Calculated properties

Q: What does r2SCAN give for zircon-type VErO4 (remark: 4f moments left out)?
A: The net spin moment is 0.00 μB/atom.